Formula  Case  Method  Remark  Base-10 logarithm of the ZPE-inclusive rate prefactor in s⁻¹ at 25 °C  log10 rate coefficient (s⁻¹, molecule already at the bond, 400 °C)  log10 of the reaction rate per bond in s⁻¹ at 400 °C, in equilibrium with the gas at 1 bar  Base-10 logarithm of the ZPE-inclusive rate prefactor in s⁻¹ at 400 °C  log10 rate coefficient (s⁻¹, molecule already at the bond, 900 °C)  log10 of the reaction rate per bond in s⁻¹ at 900 °C, in equilibrium with the gas at 1 bar
hydrogenated amorphous SiCN with 39 atomic percent hydrogen (simulated as Si36N22C28H54)  reaction Si-C + H2 → Si-H + H-C of one molecule with one Si-C bond, scissile bond of 1.95 Å chosen to give a low-energy transition structure, attacked Si center bearing 2 N and 2 C, departing C bearing 1 H and 3 Si, angled 85°, 108° and 122° from that bond  transition-state theory on r²SCAN+rVV10  not checked against measurements; the glass is a bond-switching model; no tunnelling or back reaction  10.6  -4.1  -7.0  10.6  2.1  -0.8